Calculated properties

Compound  Space group  System  Theory  Remark  Result
CaRuO4  I4_1/a, #88  -  SevenNet-0 (machine-learned potential)  not the ground state  polycrystalline shear modulus in the Voigt-Reuss-Hill approximation 33.95 GPa; Hill-averaged Young's modulus 88.96 GPa; second-order elastic constant C11 124.3 GPa; second-order elastic constant C12 59.12 GPa; second-order elastic constant C13 55.00 GPa; second-order elastic constant C33 116.8 GPa
FeMoCo16  C2/m, #12  -  MACE-MPA-0 (machine-learned potential)  -  average volume per atom 11.2 Å^3/atom
Cr3Co  Pm-3n, #223  -  DFT-PBEsol  -  average volume per atom 10.9 Å^3/atom
Au2MnF6  C2/m, #12  -  DFT-HSE06  -  maximum atom-resolved spin moment 3.252 μ_B
Hf4Fe3Zn  P4/mmm  -  DFT-r2SCAN  -  K_0 164 GPa
Cu2ZnSnS2Se2  P1, #1  P1 chemical order, 50% hetero-pairs  PET-OMat-S (machine-learned potential)  -  K_0 60 GPa
TaMo3Pt2Co2  Fmm2, #42  -  DFT-PBEsol  -  theoretical energy band gap 0.00 eV
Ta3Au2  I4/mmm, #139  -  EAM (force field)  doubtful: it relaxed to a cell whose proportions differ from the given one's by over 8%; without LO-TO splitting  highest-frequency Γ mode without LO–TO splitting 139 cm^-1
LaCuS3  R-3c, #167  -  MACE-MPA-0 (machine-learned potential)  -  formation energy from the elements -1.05 eV atom⁻¹
Fe4PtPdNi2  Cmmm  at 2.5 GPa  DFT (LDA)  doubtful  magneto-crystalline anisotropy energy per atom (positive values indicate an easy axis) -0.054 meV per atom; magnetocrystalline anisotropy constant K (K > 0 for an easy axis) -0.749 MJ/m³
β-acetonitrile (MeCN)  -  +1.5% [010] uniaxial strain  M06  -  theoretical energy band gap 8.97 eV
C12H10Cl2HgN2O4  P-1, #2  -  r2SCAN+D3(BJ)  -  conduction-band effective mass 5.43 m_0
CdZrF6  Cmme  -  WC  -  directionally averaged hole effective mass (harmonic mean) 2.387 m_0
YFe2GeP  I4mm  +1.2% uniaxial strain along [110]  v2-sregTM  -  density of states within about 0.2 eV of the Fermi energy 0.530 states/eV per atom
RuCo5  Cmmm, #65  -  DFT-r2SCAN  -  volumetric mass density 9.499 g/cc; nearest-neighbor distance averaged over all atoms 2.487 Å; cell length a 3.602 Å; lattice parameter b 10.72 Å; c-axis length 3.585 Å; average Ru-site bond length (12 nearest neighbors) 2.560 Å
Zr2NiAu  Pmc21  -  DFT-HSE06  -  average volume per atom 18.5 Å^3/atom